First-principles data

According to DFT-r2SCAN, a silicon dopant on an indium site (Si_In) in yttrium scandium indium nitride Y₂Sc₃InN₆ in Pmmm, No. 47 (on 1 of 4 sublattice sites) has a lattice constant a of 3.314 Å, a lattice constant b of 4.629 Å, a lattice constant c of 9.933 Å, a mean distance from the doped site to its 6 nearest neighbours of 2.195 Å and a change in volume per atom of -0.266 %.
At the DFT-PBEsol level, a fluorine dopant on a nitrogen site (F_N) (site 4 of 8) in zinc nitride ZnN₆ in C2, No. 5 (8.33% F substitution) shows a net spin moment of the cell of 2 μB and a largest spin moment on one atom of 0.594 μB.
According to r2SCAN+D3(BJ), Sc₄AsPSe₂ in P2/m, No. 10 has a density of states within about 0.4 eV of the Fermi level of 0.399 states/eV per atom.
According to DFT-HSE06, a (010) slab of barium iridium oxide Ba₂IrO₃ in Immm, No. 71 (6.0 Å thick layer) has a work function of 3.01 eV.
At the HSE03 level, a (112̄0) slab of Ru-Rh-Pt compound Ru₃RhPt₂ in P3m1, No. 156 (4.1 Å thick layer) shows a work function of 4.75 eV.
At the DFT-PBEsol level, a neutral vacancy on the indium sublattice (V_In) (site 5 of 6) in In₂PSb in Pm, No. 6 (24-atom supercell, elemental reference states) shows a formation energy of 2.64 eV.
At the DFT-HSE06 level, the (10-10) surface of MnFeAs in P-62m (21.4 Å film) (remark: doubtful: it includes the strain energy of another functional's geometry) shows a surface energy of 0.74 J/m².
At the DFT-r2SCAN level, a hafnium dopant on an yttrium site (Hf_Y) in yttrium cobalt silicide YCoSi in P4/nmm, No. 129 (on 1 of 8 sublattice sites) shows a density of states within about 0.4 eV of the Fermi level of 0.704 states/eV per atom.
At the DFT-PBEsol level, a (112̄0) slab of Ga₄N₃P in R3m, No. 160 (5.0 Å thick layer) shows a surface energy of 1.17 J/m².
At the DFT-HSE06 level, a neutral vacancy on the zinc sublattice (V_Zn) (site 1 of 4) in magnesium zinc oxide MgZn₇O₈ in C2, No. 5 (32-atom supercell, elemental reference states) (remark: doubtful: it includes the strain energy of another functional's geometry) shows a formation energy of 7.19 eV.
At the HSEsol level, the (11-20) surface of InAl3N2P2 in P3m1 (8.8 Å film) shows a calculated smallest direct gap of 1.122 eV.
At the r2SCAN+rVV10 level, a ruthenium dopant on a rhodium site (Ru_Rh) in Ti-V-Rh-Ga compound TiVRhGa in F4̄3m, No. 216 (on 1 of 8 sublattice sites) shows a net spin moment of the cell of 23 μB and a largest spin moment on one atom of 2.394 μB.